Simulation summary

glassy Si0.91B0.09O1.19N0.51 | r²SCAN+rVV10 (remark: a learned potential made the glass) | density 2.525 g/cm³ | Young's modulus 120 GPa | mean coordination of the cations 3.91 | mean bond length 1.649 Å | formation energy -2.27 eV/atom
amorphous Sn79Zr21 oxide | r²SCAN with HSE06's shift (remark: a learned potential made the glass) | refractive index at 633 nm 2.094
glassy As34Sb8Te58 | r²SCAN with HSE06's shift (remark: a learned potential made the glass) | refractive index at 1550 nm 4.703
glassy B45C38H17 (mass density 2.262 g cm⁻³) | r²SCAN+rVV10 (remark: a learned potential made the glass) | Young's modulus 263 GPa | mean coordination 4.31 | mean bond length 1.647 Å | formation energy 0.279 eV/atom | pressure 3.0 GPa
glassy Ge24As10Te58Se8 | r²SCAN+rVV10 (remark: a learned potential made the glass) | density 5.247 g/cm³ | Young's modulus 19.4 GPa | mean coordination 2.61 | mean bond length 2.623 Å | formation energy 0.0446 eV/atom
glassy Ge13As37Sb8Te42 | r²SCAN (remark: a learned potential made the glass) | static dielectric constant 27.0
glassy 73SnO2·27ZrO2 | r²SCAN+rVV10 (remark: a learned potential made the glass) | density 6.103 g/cm³ | Young's modulus 129 GPa | mean coordination of the cations 6.01 | mean bond length 2.089 Å | formation energy -2.24 eV/atom
glassy 64.4HfO2-13La2O3-22.6TiO2 (mol%) | r²SCAN (remark: a learned potential made the glass) | static dielectric constant 22.1
glassy 75ZnO-14WO3-11SiO2 (mol%) | r²SCAN+rVV10 (remark: a learned potential made the glass) | density 5.599 g/cm³ | Young's modulus 79.4 GPa | mean coordination of the cations 4.39 | mean bond length 1.929 Å | formation energy -1.93 eV/atom
glassy Ge9Sb55Te8Se28 | r²SCAN+rVV10 (remark: a learned potential made the glass) | density 5.627 g/cm³ | Young's modulus 26.4 GPa | mean coordination 2.84 | mean bond length 2.746 Å | formation energy -0.0216 eV/atom
glassy Si46C20N34 (mass density 2.993 g cm⁻³) | r²SCAN+rVV10 (remark: a learned potential made the glass) | Young's modulus 297 GPa | mean bond length 1.824 Å | formation energy -0.574 eV/atom | pressure -5.2 GPa
glassy 30.7Al2O3-31.4SiO2-27.5HfO2-10.5ZrO2 (mol%) | r²SCAN+rVV10 (remark: a learned potential made the glass) | density 4.612 g/cm³ | Young's modulus 127 GPa | mean coordination of the cations 4.90 | mean bond length 1.882 Å | formation energy -3.28 eV/atom
amorphous Al68Si20Hf12 oxide | r²SCAN with HSE06's shift (remark: a learned potential made the glass) | computed Tauc gap 6.11 eV | refractive index at 633 nm 1.697
glassy Al0.74Mg0.18Ba0.08O1.119N0.167 | r²SCAN with HSE06's shift (remark: a learned potential made the glass) | computed Tauc gap 4.77 eV | refractive index at 633 nm 1.734
glassy Si0.53Ca0.47O1.19N0.227 | r²SCAN+rVV10 (remark: a learned potential made the glass) | density 2.883 g/cm³ | Young's modulus 92.4 GPa | mean coordination of the cations 4.98 | mean bond length 2.080 Å | formation energy -2.89 eV/atom
amorphous As47Te53 | r²SCAN+D3 (remark: a learned potential made the glass) | computed gap without tail states 1.00 eV
amorphous Ge7Se73S20 | r²SCAN+rVV10 (remark: a learned potential made the glass) | density 3.813 g/cm³ | Young's modulus 11.2 GPa | mean coordination 2.14 | mean bond length 2.310 Å | formation energy 0.0370 eV/atom
glassy 50.4Bi2O3-22.1Nb2O5-23GeO2-4.4Al2O3 (mol%) | r²SCAN+rVV10 (remark: a learned potential made the glass) | density 7.020 g/cm³ | Young's modulus 59.2 GPa | mean coordination of the cations 5.48 | mean bond length 2.159 Å | formation energy -1.98 eV/atom
glassy 44.9Al2O3-55.1SiO2 (mol%) | r²SCAN (remark: a learned potential made the glass) | static dielectric constant 6.45
glassy 48.1La2O3-40ZrO2-11.9HfO2 (mol%) | r²SCAN+rVV10 (remark: a learned potential made the glass) | density 6.233 g/cm³ | Young's modulus 89.5 GPa | mean coordination of the cations 6.43 | mean bond length 2.358 Å | formation energy -3.71 eV/atom
glassy 29In2O3-36.1SiO2-19.4SnO2-15.5WO3 (mol%) | r²SCAN+rVV10 (remark: a learned potential made the glass) | density 5.639 g/cm³ | Young's modulus 87.8 GPa | mean coordination of the cations 5.12 | mean bond length 1.986 Å | formation energy -2.18 eV/atom
glassy 54.4La2O3-40TiO2-5.6Al2O3 (mol%) | r²SCAN+rVV10 (remark: a learned potential made the glass) | density 5.657 g/cm³ | Young's modulus 90.0 GPa | mean coordination of the cations 6.34 | mean bond length 2.342 Å | formation energy -3.63 eV/atom
glassy 48.1Al2O3-19.3SiO2-17.8HfO2-14.8SrO (mol%) | r²SCAN+rVV10 (remark: a learned potential made the glass) | density 4.030 g/cm³ | Young's modulus 120 GPa | mean coordination of the cations 4.80 | mean bond length 1.950 Å | formation energy -3.27 eV/atom
amorphous Hf52Y29Lu10Al9 oxide | r²SCAN+rVV10 (remark: a learned potential made the glass) | density 7.916 g/cm³ | Young's modulus 143 GPa | mean coordination of the cations 6.29 | mean bond length 2.164 Å | formation energy -3.74 eV/atom